Calculated properties

Calculations on the reaction CH3(g) + H* → CH4(g) (abstraction by a radical) at a surface N adatom on H-covered AlN(0001)-2×2 with N adatoms (1.00 nm² cell) with transition-state theory on HSE06-D3(BJ)//r2SCAN+rVV10 (remark: r2SCAN+rVV10 missed its lab check on barriers; a higher saddle may lie on the way; an electron probably moves on adsorption; the barrier may be largely the molecule's release from another site; the surface has already gained unpaired spins) yield a log10 of the surface reaction rate constant in s⁻¹, starting from the adsorbed state, at 1100 °C of 9.2, a log10 of the surface reaction rate constant in s⁻¹, starting from the adsorbed state, at 1350 °C of 9.9 and a log10 of the surface reaction rate constant in s⁻¹, starting from the adsorbed state, at 1600 °C of 10.4.
With transition-state theory on HSE06-D3(BJ)//r2SCAN+rVV10, we obtain for the reaction O-H* + Ti(C5Me5)(OMe)3 → O-Ti(OMe)3* + C5Me5H (first ligand exchange) on α-cristobalite SiO₂(101) slab with 4.9 single Si–OH groups per square nanometer of surface (in-plane supercell area of 1.63 nm²) (remark: r2SCAN+rVV10 missed its lab check on barriers) a base-10 logarithm of the forward reaction rate constant (s⁻¹) from the adsorbed complex at 100 °C of -4.8, a base-10 logarithm of the forward reaction rate constant (s⁻¹) from the adsorbed complex at 200 °C of -1.1, a base-10 logarithm of the forward reaction rate constant (s⁻¹) from the adsorbed complex at 300 °C of 1.3 and a base-10 logarithm of the forward reaction rate constant (s⁻¹) from the adsorbed complex at 400 °C of 3.0.
With transition-state theory on r2SCAN+rVV10, we obtain for the etch step (*N)3SiF + HCl(g) → (*N)2SiClF + *NH (HCl breaking the Si-N back bond) on amorphous Si3N4 with 4.3 NH2 and 4.3 NH per nm² (at the Si that starts bonded to F at 1.60, N at 1.73, N at 1.76 and N at 1.78 Å, whose 1.73 Å bond breaks, 1.16 nm² cell) (remark: this method missed its lab check on barriers; a higher saddle may lie on the way; a lower path may exist; a proton is already shared or passed in the adsorbed state; its edge-sharing tetrahedra may be unusually reactive; one patch of a glass that a learned potential made; one site of one small amorphous model; the surface is metastable, as it has a lower form) a log10 k (k in s⁻¹, reaction from the adsorbed state, 25 °C) of -15.0, a log10 k (k in s⁻¹, reaction from the adsorbed state, 250 °C) of -3.2 and a log10 k (k in s⁻¹, reaction from the adsorbed state, 600 °C) of 3.1.
Calculations on the reaction SiH2Cl* + H* → SiH2* + HCl(g) (elimination from an adsorbed fragment; the group's Cl leaves with the other site's H, and its Si atom bonds to that site) at an atom of a step's edge and a top atom bonded to it (C-SiH2Cl and Si-H) on bilayer-stepped 4H-SiC(0001), otherwise H-saturated (A = 2.62 nm² per surface cell) with transition-state theory on ωB97M-V//r2SCAN+rVV10 (remark: not checked against measurements; the reference surface relaxed to a lower form) yield a common logarithm of the reaction rate constant over the barrier (s⁻¹) at T = 1100 °C of 2.7, a common logarithm of the reaction rate constant over the barrier (s⁻¹) at T = 1350 °C of 4.5 and a common logarithm of the reaction rate constant over the barrier (s⁻¹) at T = 1600 °C of 5.8.
Calculations on the reaction O-H* + AlMe2(OiPr) → O-AlMe(OiPr)* + CH4 (first ligand exchange) on OH- and H-passivated Si(100)-2×1 with one of each per dimer, lined up on opposite sides of the dimer row (in-plane supercell area of 1.18 nm²) with transition-state theory on HSE06-D3(BJ)//r2SCAN+rVV10 (remark: r2SCAN+rVV10 missed its lab check on barriers) yield a base-10 logarithm of the forward reaction rate constant (s⁻¹) from the adsorbed complex at 100 °C of 3.0, a base-10 logarithm of the forward reaction rate constant (s⁻¹) from the adsorbed complex at 200 °C of 5.0, a base-10 logarithm of the forward reaction rate constant (s⁻¹) from the adsorbed complex at 300 °C of 6.3 and a base-10 logarithm of the forward reaction rate constant (s⁻¹) from the adsorbed complex at 400 °C of 7.2.
With transition-state theory on HSE06-D3(BJ)//r2SCAN+rVV10 with a ωB97M-V cluster correction, we obtain for the reaction AsH2C(CH3)3(g) → AsHC(CH3)3* + H* (dissociative adsorption) at the two atoms of one dimer (bare Ge and bare Ge) on otherwise Cl-passivated Ge(001)-2×1 surface (A = 2.56 nm² per surface cell) (remark: r2SCAN+rVV10 missed its lab check on barriers) a log10 of the surface reaction rate constant in s⁻¹, starting from the adsorbed state, at 300 °C of 1.0, a log10 of the surface reaction rate constant in s⁻¹, starting from the adsorbed state, at 400 °C of 2.7 and a log10 of the surface reaction rate constant in s⁻¹, starting from the adsorbed state, at 500 °C of 4.1.
With transition-state theory on HSE06-D3(BJ)//r2SCAN+rVV10, we obtain for the reaction AsH2C(CH3)3(g) + CH3* → AsHC(CH3)3* + CH4(g) (exchange with a surface group; the molecule's H atom bonds to the surface group's C atom, and the rest of the molecule stays on the surface) at a surface Ga atom on otherwise adsorbate-free GaAs(110) surface (H on an adjacent As, 1.35 nm² surface cell) (remark: not checked against measurements) a log10 of the surface reaction rate constant in s⁻¹, starting from the adsorbed state, at 400 °C of 3.3, a log10 of the surface reaction rate constant in s⁻¹, starting from the adsorbed state, at 550 °C of 4.9 and a log10 of the surface reaction rate constant in s⁻¹, starting from the adsorbed state, at 700 °C of 6.1.
With transition-state theory on RPBE//r2SCAN+rVV10, we obtain for the reaction SiH2(NEt2)2 → SiH2(NEt2)* + NEt2* (dissociative adsorption) on bare wz-ZnO(101̄0) surface (A = 1.34 nm² per surface cell) (remark: r2SCAN+rVV10 missed its lab check on barriers; a higher saddle may lie on the way; crowded by its periodic images; the saddle may be that of another motion) a log10 of the surface reaction rate constant in s⁻¹, starting from the adsorbed state, at 100 °C of 10.9, a log10 of the surface reaction rate constant in s⁻¹, starting from the adsorbed state, at 200 °C of 11.4, a log10 of the surface reaction rate constant in s⁻¹, starting from the adsorbed state, at 300 °C of 11.7 and a log10 of the surface reaction rate constant in s⁻¹, starting from the adsorbed state, at 400 °C of 11.9.
With transition-state theory on r2SCAN+rVV10, we obtain for the reaction O-H* + BCl3 → O-BCl2* + HCl (first ligand exchange) on hydroxylated m-HfO₂(001) slab carrying 7.6 bridging OH groups per square nanometre (in-plane supercell area of 1.06 nm²) (remark: this method missed its lab check on barriers; a higher saddle may lie on the way; a lower path may exist) a base-10 logarithm of the forward reaction rate constant (s⁻¹) from the adsorbed complex at 100 °C of -0.6, a base-10 logarithm of the forward reaction rate constant (s⁻¹) from the adsorbed complex at 200 °C of 2.4, a base-10 logarithm of the forward reaction rate constant (s⁻¹) from the adsorbed complex at 300 °C of 4.4 and a base-10 logarithm of the forward reaction rate constant (s⁻¹) from the adsorbed complex at 400 °C of 5.8.
With transition-state theory on HSE06-D3(BJ)//r2SCAN+rVV10, we obtain for the etch step (*GeH)(*Si)2Si(OH) + HF(g) + HF(g) → (*GeH)(*Si)2SiF + HF(g) + H2O(g) (HF replacing OH, with a second HF as the proton's relay) on Si₀.₅Ge₀.₅(100) fully covered by OH–Si–Ge–H dimers, with the adsorbates on alternating sides of the row (silicon atom with starting bonds of 1.66 Å to oxygen, 2.35 and 2.36 Å to silicon and 2.47 Å to germanium, losing the 1.66 Å bond, 1.22 nm² simulation cell) (remark: r2SCAN+rVV10 missed its lab check on barriers; one random arrangement of the alloy) a log10 k (k in s⁻¹, reaction from the adsorbed state, 25 °C) of -5.2, a log10 k (k in s⁻¹, reaction from the adsorbed state, 250 °C) of 2.0 and a log10 k (k in s⁻¹, reaction from the adsorbed state, 600 °C) of 5.8.
With transition-state theory on rev-vdW-DF2//r2SCAN+rVV10, we obtain for the reaction BH2* → BH* + H* (decomposition of an adsorbed fragment; the group's H moves to a surface C atom that is two bonds from its site) at two neighbouring top atoms (C-BH2 and bare C) on otherwise H-covered diamond(111) (in-plane supercell area of 0.88 nm²) (remark: r2SCAN+rVV10 missed its lab check on barriers) a decadic logarithm of the unimolecular rate constant in s⁻¹ for barrier crossing at 700 °C of 8.7, a decadic logarithm of the unimolecular rate constant in s⁻¹ for barrier crossing at 900 °C of 9.3 and a decadic logarithm of the unimolecular rate constant in s⁻¹ for barrier crossing at 1100 °C of 9.8.
With transition-state theory on r2SCAN+rVV10, we obtain for the reaction NH3 → NH2* + H* (dissociative adsorption) on bare GaN(10-10) (0.99 nm² cell) (remark: this method missed its lab check on barriers) a log10 of the surface reaction rate constant in s⁻¹, starting from the adsorbed state, at 100 °C of 11.7, a log10 of the surface reaction rate constant in s⁻¹, starting from the adsorbed state, at 200 °C of 11.9, a log10 of the surface reaction rate constant in s⁻¹, starting from the adsorbed state, at 300 °C of 12.0 and a log10 of the surface reaction rate constant in s⁻¹, starting from the adsorbed state, at 400 °C of 12.1.
Calculations on the reaction O-H* + AlMe2(OiPr) → O-AlMe(OiPr)* + CH4 (first ligand exchange) on amorphous InGaZnO4 with 6.9 OH per nm² (1.16 nm² cell) with transition-state theory on rev-vdW-DF2//r2SCAN+rVV10 (remark: r2SCAN+rVV10 missed its lab check on barriers; one patch of a glass that a learned potential made) yield a base-10 logarithm of the forward reaction rate constant (s⁻¹) from the adsorbed complex at 100 °C of 4.2, a base-10 logarithm of the forward reaction rate constant (s⁻¹) from the adsorbed complex at 200 °C of 6.1, a base-10 logarithm of the forward reaction rate constant (s⁻¹) from the adsorbed complex at 300 °C of 7.4 and a base-10 logarithm of the forward reaction rate constant (s⁻¹) from the adsorbed complex at 400 °C of 8.2.
Calculations on the etch step *AsH2 + *AsH → *As + AsH3(g) (AsH3 forming from AsH2 and a neighbouring AsH; once the site has reacted with 3 HBr) on bare InAs(110) (1.57 nm² cell) with transition-state theory on RPBE//r2SCAN+rVV10 (remark: not checked against measurements; a higher saddle may lie on the way; the initial surface may have a lower form) yield a log10(k [s⁻¹]) of the activated step at 25 °C of -6.6, a log10(k [s⁻¹]) of the activated step at 250 °C of 2.1 and a log10(k [s⁻¹]) of the activated step at 600 °C of 6.8.
Calculations on the reaction F* + H* → HF(g) (recombinative desorption) at the two atoms of one dimer (Ge-F and Sn-H) on otherwise Cl-passivated Ge(001)-2×1 surface (A = 2.56 nm² per surface cell) with transition-state theory on r2SCAN+rVV10 (remark: this method missed its lab check on barriers) yield a common logarithm of the reaction rate constant over the barrier (s⁻¹) at T = 300 °C of -0.6, a common logarithm of the reaction rate constant over the barrier (s⁻¹) at T = 400 °C of 1.4 and a common logarithm of the reaction rate constant over the barrier (s⁻¹) at T = 500 °C of 2.9.
With transition-state theory on HSE06-D3(BJ)//r2SCAN+rVV10, we obtain for the reaction O-H* + Mn(iPr-amd)2 → O-Mn(iPr-amd)* + HiPr-amd (first ligand exchange; iPr-amd = N,N'-diisopropylacetamidinato) on hydroxylated α-Al2O3(0001), with 15.3 bridging OH per nm² (1.37 nm² cell) (remark: r2SCAN+rVV10 missed its lab check on barriers; crowded by its periodic images; the products lie above the transition state) a log10 of the surface reaction rate constant in s⁻¹, starting from the adsorbed state, at 100 °C of 9.7, a log10 of the surface reaction rate constant in s⁻¹, starting from the adsorbed state, at 200 °C of 10.4, a log10 of the surface reaction rate constant in s⁻¹, starting from the adsorbed state, at 300 °C of 10.8 and a log10 of the surface reaction rate constant in s⁻¹, starting from the adsorbed state, at 400 °C of 11.1.
Calculations on the etch step *TaF + *F → TaF2(g) (the Ta is an adatom, and takes F from the terrace) on Ta(110) with 0.8 F per nm² on its terrace (1.23 nm² cell) with transition-state theory on rev-vdW-DF2//r2SCAN+rVV10 (remark: not checked against measurements; a higher saddle may lie on the way; its electronic state is in doubt; the products lie above the transition state) yield a log10(k [s⁻¹]) of the activated step at 25 °C of 2.7, a log10(k [s⁻¹]) of the activated step at 250 °C of 6.8 and a log10(k [s⁻¹]) of the activated step at 600 °C of 8.9.
Calculations on the etch step *OH + *OH → *O + H2O(g) (H2O forming from OH and a neighbouring OH; once the site has reacted with 2 HCl) on clean rutile TiO₂(110) surface (surface area of 1.15 nm² per cell) with transition-state theory on RPBE//r2SCAN+rVV10 (remark: not checked against measurements; sensitive to the slab's thickness; the initial surface may have a lower form) yield a log10(k [s⁻¹]) of the activated step at 25 °C of -5.0, a log10(k [s⁻¹]) of the activated step at 250 °C of 2.8 and a log10(k [s⁻¹]) of the activated step at 600 °C of 6.9.